Computed values

Crystal & Symmetry & Functional & States at the Fermi level [per eV per atom] \\
\hline
niobium arsenide & P-6m2 & DFT (r2SCAN) & 0.18 \\
Au8Pd2Mg & Immm & DFT (r2SCAN) & 0.33 \\